First-principles data

1. In2AlSbAs2 (P3m1): GGA-PBE density 4.934 g/cm³, avg. NN distance r_NN 2.618 Å, length of lattice vector a 4.370 Å, cell length c 10.75 Å, Sb-site bond length averaged over the 4 nearest neighbours 2.794 Å
2. ScAlN2 (P4/mmm): GGA-PBEsol density 4.185 g/cm³, avg. NN distance r_NN 2.145 Å, length of lattice vector a 3.033 Å, cell length c 4.310 Å, Al-site bond length averaged over the 6 nearest neighbours 2.148 Å